Simulation summary

Compound  System  Theory  WBO for the Ta–phenolic O bond of the ligand  Wiberg bond order of the Ta–O(carboxyl) bond  Ta–OH Wiberg bond index (min)  Largest Wiberg index between tantalum and any coordinated OH⁻  Wiberg bond index for Ta–O(aqua)
aqueous [Ta(C7H4O3)(OH)3(H2O)]  distorted octahedral, singlet, ligand bound by 1 carboxyl O and 1 phenolic O; ligand, in any protonation state: salicylate  ωB97M-V/SMD//B3LYP-D4 with no outer waters  0.70  0.59  0.93  0.95  0.28